Calculated properties

- tetragonal Hf3Mn2 [I4/mmm]: r²SCAN volume per atom 19.0 Å^3/atom
- tetragonal K2CoH7 [P-42m]: r²SCAN volume per atom 13.7 Å^3/atom